{"formula": "Cl in the Σ11 (113) symmetric grain boundary with a [11̄0] tilt axis in bcc Mo", "case": "interstitial impurity, 1.01 impurity atoms per nm²", "xc": "r2SCAN meta-GGA", "minimum Cl-Mo distance [Å]": 2.33, "Bader charge of the Cl solute [e]": -0.90, "expansion normal to the boundary relative to the clean boundary [Å]": 0.10}